Simulation summary

W₂N in I4₁/amd, No. 141, Cu at the N position (CuN) by r²SCAN (remark: not checked against measurements; the host's order may not be its lowest; the ideal crystal is unstable in this method) => solution energy (against bulk Cu and N2) 4.96 eV
amorphous SiO2 with one OH group to six Si (modelled as Si36O75H6), one He atom, at one cell's lowest site, centred 3.2 Å from the nearest atom of the undisturbed glass, closest contacts He to O 3.20 Å and He to O 3.21 Å by rev-vdW-DF2 on r2SCAN+rVV10 geometries (remark: not checked against measurements; the glass is a bond-switching model) => solution energy (from the free gas, negative if bound) -0.06 eV
Ti₅Si₃ in P6₃/mcm, No. 193, Pt at the Ti position (PtTi), most favorable crystallographically distinct site, rich conditions limited only by the pure elements or spontaneous vacancies, no other intermetallics or compounds included by PBEsol on r2SCAN geometries (remark: not checked against measurements; a lower electronic state may exist) => solution energy (Ti-rich, Pt from bulk Pt) 0.33 eV, solution energy (Si-rich, Pt from bulk Pt) -1.02 eV
MoSi₂ in I4/mmm, No. 139, Al at the Si position (AlSi) by PBEsol on r2SCAN geometries (remark: not checked against measurements; may not be converged with the cell's size) => solution energy (against bulk Al and bulk Si) 0.26 eV